Calculated properties

formula & space group & system & theory & remark & electron work function [eV] \\
\hline
tetragonal IrRu2NiGe2 & P-4m2, No. 115 & (0 0 1) face, 18.7 Å film & DFT-PBE & - & 4.6 \\
orthorhombic PtPdGe2 & Pmn2_1, No. 31 & (0 1 0) face, 11.4 Å film & DFT-PBEsol & - & 4.7 \\
damiaoite (PtIn2) & - & (1 1 0) face, 6.8 Å film & DFT-PBEsol & - & 4.4 \\
half-Heusler ScAuSn & F-43m, No. 216 & (1 1 0) face, 20.7 Å film & LAK & - & 4.1 \\
monoclinic RuNi & C2/m, No. 12 & (1 0 0) face, 12.5 Å film & DFT-PBE & - & 4.8 \\
NbWS3Se & - & neutral Nb vacancy in a sheet, 36-atom cell & DFT (LDA) & doubtful & 6.0 \\
hexagonal RhCu & P-6m2, No. 187 & (11-20) face, 5.3 Å film & DFT (LDA) & doubtful & 4.9 \\
hexagonal NiPt & P-6m2, No. 187 & (11-20) face, 9.4 Å film & DFT-PBEsol & - & 5.0 \\